A neutral Pt monovacancy in Pt<sub>2</sub>ZnAg (P4/mmm, tetragonal) (32-atom cell, from the pure elements) was studied in DFT-PBEsol, where its formation energy E<sub>f</sub> equals 1.4 eV.
O substituting for N (site 2 of 5) in Zr<sub>8</sub>C<sub>3</sub>N<sub>5</sub> (Cm, monoclinic) (20% O) was studied in DFT-PBEsol, where its a-axis lattice constant equals 10.81 Å, its b equals 3.250 Å, its c-axis lattice parameter equals 11.26 Å, its mean distance between the dopant and its 6 nearest neighbours equals 2.361 Å and its change in cell volume per atom equals 0.147 %.